Task: estimate the r2SCAN+rVV10 result for the reaction [C3H2N2]H* + Ru(EtCp)2 → [C3H2N2]Ru(EtCp)* + EtCpH (Ru(EtCp)2 = bis(ethylcyclopentadienyl)ruthenium) at a full inhibitor layer of imidazole (bound by imidazole → C3H3N2* + ½ H2; 6.1 per nm²), less one molecule per cell, on Cu (111), bare (1.48 nm² cell) (remark: a spectator ligand has slipped on or left its metal; an unconfirmed saddle).
Answer: Bader charge of the reacting N atom at the transition state -1.23 e, Bader charge of the reacting H atom at the transition state 0.00 e, Bader charge of the reacting Ru atom at the transition state 0.83 e and Bader charge of the reacting C atom at the transition state -0.08 e

Task: estimate the RPBE//r2SCAN+rVV10 result for the reaction AlHMe2 → AlHMe* + Me* (AlHMe2 = hydridodimethylaluminium) on bare Ru(0001) (1.01 nm² cell) (remark: not checked against measurements; other bonds change too).
Answer: reaction energy (from the separated reactants to the adsorbed products, with the surface annealed) -2.21 eV

Q: What does r2SCAN+rVV10 give for H2 adsorbed on hydroxylated monoclinic ZrO2(-111), with 4.5 bridging OH per nm², carrying the product of O-H* + MoO2(acac)2 → O-MoO2(acac)* + Hacac (1.33 nm² cell) (remark: not checked against measurements)?
A: The molecular adsorption energy (negative if bound) is -0.18 eV.

Task: estimate the transition-state theory on HSE06-D3(BJ)//r2SCAN+rVV10 result for the reaction GaCl3 → GaCl2* + Cl* at a full inhibitor layer of aniline (bound by aniline + OH* → C6H6N* + H2O; 4.5 per nm²) on amorphous Al2O3 with 7.2 OH per 100 Å² of surface (1.11 nm² cell, gas at 10 Pa) (remark: not checked against measurements; one patch of a glass that a learned potential made; the slab has a lower form; with estimated vibrations).
Answer: log10 of the rate constant of the reaction from the adsorbed state in s⁻¹ (250 °C) 3.1

Task: estimate the RPBE//r2SCAN+rVV10 result for the reaction Cu(dmap)2 → C10H23CuN2O2* + H* (by C-H scission, with the H going to the surface's N; Cu(dmap)2 = bis(1-dimethylamino-2-propoxo)copper) on clean TiN (100) facet (1.78 nm² cell) (remark: not checked against measurements).
Answer: reaction energy (from the separated reactants to the adsorbed products) 0.33 eV

Q: What does r2SCAN+rVV10 give for the reaction Ru(tmm)(CO)3 → C7H5O3Ru* + H* (by C-H scission; Ru(tmm)(CO)3 = tricarbonyl(trimethylenemethane)ruthenium) at a full inhibitor layer of aniline (bound by aniline → C6H6N* + ½ H2; 2.7 per nm²) on W (110), bare (1.48 nm² cell) (remark: not checked against measurements)?
A: The reaction energy (from the separated reactants to the adsorbed products) is 0.26 eV.

Q: What does rev-vdW-DF2//r2SCAN+rVV10 give for the reaction [C4H9S]* + Hf(NMe2)4 → NMe2* + [C4H9S]Hf(NMe2)3 (Hf(NMe2)4 = tetrakis(dimethylamido)hafnium) at a full inhibitor layer of butanethiol (bound by BuSH → C4H9S* + H*; 2.5 per nm²), less one molecule per cell, on clean TiC (100) facet (1.21 nm² cell) (remark: not checked against measurements; from a constrained structure, not a true saddle)?
A: The transition-state energy (relative to the separated reactants) is -0.29 eV.

Q: What does rev-vdW-DF2//r2SCAN+rVV10 give for MoF6 adsorbed on a full inhibitor layer of butylphosphonic acid (bound by BuPO3H2 → PC4H10O3* + ½ H2; 5.9 per nm²), less one molecule per cell, on Mo (110), bare (1.54 nm² cell) (remark: not checked against measurements; the adsorbed precursor is ionized, so this holds only at about one per cell; the reference layer relaxed to a lower form)?
A: The molecular adsorption energy (negative if bound) is -1.74 eV.

Task: estimate the rev-vdW-DF2//r2SCAN+rVV10 result for the reaction Mo(CO)6 → Mo(CO)5* + CO* on CoSi2(111) (bare, Si-Co-Si termination) (1.10 nm² cell) (remark: r2SCAN+rVV10 missed its lab check on barriers; a higher saddle may lie on the way; other bonds change too).
Answer: transition-state energy (relative to the separated reactants) -0.29 eV

Task: estimate the HSE06-D3(BJ)//r2SCAN+rVV10 result for bis(ethylcyclopentadienyl)ruthenium adsorbed on a full inhibitor layer of 3-hexyne (bound by hexyne + H* → C6H11*; 2.7 per nm²) on a-WO3 with 4.1 OH/nm² (W native oxide model) (1.46 nm² cell) (remark: not checked against measurements; one patch of a glass that a learned potential made).
Answer: molecular adsorption energy (negative if bound) -0.82 eV

Q: What does r2SCAN+rVV10 give for ZrCl4 adsorbed on a full inhibitor layer of aniline (bound by aniline + OH* → C6H6N* + H2O; 4.2 per nm²), less one molecule per cell, on amorphous HfO2 with 6.7 OH per 100 Å² of surface (1.19 nm² cell) (remark: not checked against measurements; includes a rearrangement of the surface; one patch of a glass that a learned potential made)?
A: The molecular adsorption energy (negative if bound) is -1.70 eV.

Task: estimate the r2SCAN+rVV10 result for TiBr4 adsorbed on a full inhibitor layer of (dimethylamino)trimethylsilane (bound by SiMe3(NMe2) + H* → SiC3H9* + C2H7N; 2.8 per nm²), less one molecule per cell, on amorphous SiO2 with 4.1 OH per 100 Å² of surface (1.45 nm² cell) (remark: one patch of a glass that a learned potential made; the slab has a lower form).
Answer: shortest distance from the molecule's Br to the surface's Si 3.62 Å, height of the precursor's Ti above the undisturbed layer's top heavy atom 0.7 Å and net Bader charge of the adsorbed molecule 0.03 e

Q: What does transition-state theory on rev-vdW-DF2//r2SCAN+rVV10 give for dicarbonyl(methylcyclopentadienyl)(nitrosyl)molybdenum adsorbed on OH-terminated a-MoO3 (4.1 OH/nm²) as a model for molybdenum native oxide (1.46 nm² cell, gas at 10 Pa) (remark: not checked against measurements; one patch of a glass that a learned potential made)?
A: The log10 of the equilibrium fractional coverage by the intact molecule, ignoring reactions (250 °C) is -6.2.

Q: What does r2SCAN+rVV10 give for (cyclopentadienyl)tris(dimethylamido)hafnium adsorbed on H-terminated Si(110) (one H per top-layer Si atom) (1.25 nm² cell)?
A: The shortest distance from the molecule's H to the surface's Si is 2.91 Å.

Q: What does transition-state theory on rev-vdW-DF2//r2SCAN+rVV10 give for the reaction C4H9S* → C4H9* + S* at a full inhibitor layer of butanethiol (bound by BuSH + OH* → C4H9S* + H2O; 3.8 per nm²) on disordered RuO2 layer on Ru(0001), with 3.8 OH per nm² (a model of ruthenium's native oxide) (1.57 nm² cell) (remark: r2SCAN+rVV10 missed its lab check on layers' densities and losses; its electronic state is in doubt; one patch of a glass that a learned potential made; with estimated vibrations)?
A: The log10 of the rate constant of the forward reaction in s⁻¹ (250 °C) is 0.9.

Q: What does r2SCAN+rVV10 give for the reaction Ru(tmm)(CO)3 → Ru(tmm)(CO)2* + CO (Ru(tmm)(CO)3 = tricarbonyl(trimethylenemethane)ruthenium) at a full inhibitor layer of butylphosphonic acid (bound by BuPO3H2 → PC4H10O3* + H*; 2.8 per nm²), less one molecule per cell, on wurtzite CoO(0001) with 5.7 bridging OH per nm² (a model of cobalt's native oxide) (1.40 nm² cell) (remark: an unconfirmed saddle)?
A: The reacting Ru-O distance at the transition state is 2.71 Å and the reacting Ru-C distance at the transition state is 2.66 Å.

Q: What does transition-state theory on r2SCAN+rVV10 give for the reaction Hf(NMe2)4 → C8H23HfN4* + H* (by C-H scission; Hf(NMe2)4 = tetrakis(dimethylamido)hafnium) at a full inhibitor layer of ethanol (bound by EtOH → C2H5O* + H*; 5.1 per nm²), less one molecule per cell, on clean (001) surface of C54-type TiSi2 (1.57 nm² cell, gas at 10 Pa) (remark: not checked against measurements; a lower path may exist; the inhibitors move aside, over an unknown barrier; the slab has a lower form; with estimated vibrations)?
A: The Arrhenius activation energy of the reaction from the adsorbed state (250 °C) is 1.58 eV, the log10 of the prefactor of the reaction from the adsorbed state in s⁻¹ (250 °C) is 8.0, the log10 of the rate constant of the reaction from the adsorbed state in s⁻¹ (250 °C) is -7.2 and the log10 of the reaction probability per collision (250 °C) is -20.3.

Task: estimate the transition-state theory on rev-vdW-DF2//r2SCAN+rVV10 result for the reaction Mo(cht)(CO)2* + H2 → MoH(CO)2(cht·H)* (with further changes of bonds) on amorphous Ta2O5 with 4.7 OH per nm², carrying the product of Mo(cht)(CO)3 → Mo(cht)(CO)2* + CO (1.27 nm² cell, gas at 10 Pa) (remark: not checked against measurements; a higher saddle may lie on the way; one patch of a glass that a learned potential made; other bonds change too; the product can fall back, so it assumes a further step that takes 1 s; the slab has a lower form).
Answer: log10 of the net rate per site in s⁻¹, ignoring competing reactions (150 °C) -18.9, log10 of the net rate per site in s⁻¹, ignoring competing reactions (250 °C) -17.3, log10 of the net rate per site in s⁻¹, ignoring competing reactions (350 °C) -16.3 and log10 of the net rate per site in s⁻¹, ignoring competing reactions (450 °C) -15.6

Task: estimate the transition-state theory on r2SCAN+rVV10 result for the reaction O-H* + Hf(NMe2)4 → O-Hf(NMe2)3* + HNMe2 (Hf(NMe2)4 = tetrakis(dimethylamido)hafnium) at a full inhibitor layer of butanethiol (bound by BuSH + OH* → C4H9S* + H2O; 5.8 per nm²) on hydroxylated hexagonal La2O3(0001), with 10.0 OH per nm² (1.20 nm² cell, gas at 10 Pa) (remark: not checked against measurements; from a constrained structure, not a true saddle; the slab has a lower form; the surface has many forms, and lower ones may exist; with estimated vibrations).
Answer: log10 of the prefactor of the reaction from the adsorbed state in s⁻¹ (250 °C) 7.2 and log10 of the rate constant of the reaction from the adsorbed state in s⁻¹ (250 °C) -95.7

Task: estimate the RPBE//r2SCAN+rVV10 result for the reaction BuSH → SBu* + H* (by S-H scission; BuSH = butanethiol) on clean NiAl (110) facet (0.92 nm² cell) (remark: r2SCAN+rVV10 missed its lab check on barriers; an unconfirmed saddle).
Answer: activation barrier (from the adsorbed state) 0.29 eV and transition-state energy (relative to the separated reactants) 0.42 eV